tetragonal TaW4Mo4 (I4/mmm)
functional: DFT-LDA
ΔE_f: -0.07 eV atom⁻¹

rhombohedral Ga7P5Sb2 (R3m)
functional: PBEsol+D3
remark: doubtful: it includes the strain energy of another functional's geometry
ΔE_f: -0.25 eV atom⁻¹

orthorhombic Fe3CoNi8 (Cmmm)
functional: r²SCAN+rVV10
remark: doubtful: it includes the strain energy of another functional's geometry
ΔE_f: -0.13 eV atom⁻¹

RhC6N6H3 (P-31m)
functional: revTPSS
remark: doubtful: it includes the strain energy of another functional's geometry
ΔE_f: 0.31 eV atom⁻¹

monoclinic Ni2AuAgPb4 (P2/m)
functional: HSE06 hybrid DFT
ΔE_f: 0.05 eV atom⁻¹

monoclinic ScInAl2O6 (Cm)
functional: r²SCAN+D3(BJ)
remark: doubtful: it includes the strain energy of another functional's geometry
ΔE_f: -2.99 eV atom⁻¹

HfSn7B4N4 (Cm)
functional: PET-OMat-S (machine-learned potential)
ΔE_f: 0.21 eV atom⁻¹

monoclinic Rb2NiPbO4 (P2/m)
functional: DFT (PBEsol)
ΔE_f: -1.03 eV atom⁻¹